Simulation summary

Task: estimate the HSE06 result for ZrTiN2I2 (Pmm2).
Answer: calculated E<sub>g</sub> (direct) 1.30 eV

Task: estimate the r²SCAN result for the barium tantalum nitride Ba<sub>2</sub>TaN<sub>3</sub> (Cmc2<sub>1</sub>, orthorhombic).
Answer: calculated E<sub>g</sub> (direct) 1.90 eV

Q: What does PBE0 give for TlLu(CO3)2 (P321)?
A: The calculated E<sub>g</sub> (direct) is 6.05 eV, the volumetric mass density is 5.92 g/cc and the decomposition energy ΔE<sub>d</sub> (compound minus competing phases) is 46 meV/atom.

Task: estimate the r²SCAN result for MgNiAl4S8 (R3m).
Answer: calculated E<sub>g</sub> (direct) 1.52 eV

Task: estimate the HSE06 result for the potassium nickel sulfide K<sub>2</sub>Ni<sub>3</sub>S<sub>4</sub> (Fddd, orthorhombic).
Answer: calculated E<sub>g</sub> (direct) 2.44 eV

Q: What does r²SCAN give for Ga<sub>3</sub>Al<sub>3</sub>O<sub>6</sub>N<sub>2</sub> (R-3m, rhombohedral)?
A: The calculated E<sub>g</sub> (direct) is 3.21 eV.

Task: estimate the PBE0 result for CsF<sub>3</sub> (caesium trifluoride) (R-3m, rhombohedral).
Answer: calculated E<sub>g</sub> (direct) 5.24 eV and volumetric mass density 3.85 g/cc

Q: What does r²SCAN+U give for the copper manganese oxide Cu<sub>2</sub>Mn<sub>5</sub>O<sub>12</sub> (P-1, triclinic)?
A: The calculated E<sub>g</sub> (direct) is 1.08 eV.

Task: estimate the HSE06 result for the thallium silver fluoride TlAgF<sub>4</sub> (I-4m2, tetragonal).
Answer: calculated E<sub>g</sub> (direct) 2.15 eV

Q: What does HSE06 give for the potassium arsenide K<sub>2</sub>As<sub>3</sub> (Fmmm, orthorhombic)?
A: The calculated E<sub>g</sub> (direct) is 0.84 eV.

Task: estimate the HSE06 result for Ag2Au4S3 (P-3m1).
Answer: calculated E<sub>g</sub> (direct) 2.91 eV

Task: estimate the HSE06 result for AuLu2NaTe4 (R3m).
Answer: calculated E<sub>g</sub> (direct) 1.96 eV

Task: estimate the r²SCAN result for the radium thorium oxide RaThO<sub>3</sub> (Pnma, orthorhombic).
Answer: calculated E<sub>g</sub> (direct) 4.15 eV

Task: estimate the HSE06 result for B<sub>2</sub>AsP (I-42d, tetragonal).
Answer: calculated E<sub>g</sub> (direct) 2.05 eV

Task: estimate the r²SCAN+rVV10 result for Sn2TaO2F5 (P-1) (no spin).
Answer: calculated E<sub>g</sub> (direct) 3.17 eV

Q: What does HSE06 give for Os<sub>3</sub>As<sub>4</sub>Te<sub>2</sub> (Pnnm, orthorhombic)?
A: The calculated E<sub>g</sub> (direct) is 1.37 eV.

Q: What does HSE06 give for BaHfF<sub>6</sub> (barium hexafluorohafnate) (Pmma, orthorhombic)?
A: The calculated E<sub>g</sub> (direct) is 8.43 eV.

Q: What does PBE give for CrF<sub>3</sub> (chromic fluoride) (R-3c, rhombohedral)?
A: The calculated E<sub>g</sub> (direct) is 1.75 eV.

Task: estimate the r²SCAN result for VSbO<sub>3</sub> (R-3, rhombohedral).
Answer: calculated E<sub>g</sub> (direct) 0.71 eV

Q: What does r²SCAN give for the sodium nickel aluminum oxide NaNi<sub>3</sub>AlO<sub>5</sub> (P2/m, monoclinic)?
A: The calculated E<sub>g</sub> (direct) is 1.83 eV.

Q: What does r²SCAN+D4 give for CNSBr (P21)?
A: The calculated E<sub>g</sub> (direct) is 2.25 eV.

Q: What does HSE06 give for the bismuth scandium sulfide BiScS<sub>3</sub> (R3c, rhombohedral)?
A: The calculated E<sub>g</sub> (direct) is 2.45 eV.

Q: What does HSE06 give for (H<sub>3</sub>O)AlF<sub>4</sub> (P2<sub>1</sub>, monoclinic)?
A: The calculated E<sub>g</sub> (direct) is 9.53 eV.

Q: What does HSEsol give for Rb<sub>2</sub>GeBr<sub>6</sub> (Fm-3m, cubic)?
A: The calculated E<sub>g</sub> (direct) is 1.79 eV, the volumetric mass density is 4.21 g/cc and the decomposition energy ΔE<sub>d</sub> (compound minus competing phases) is 18 meV/atom.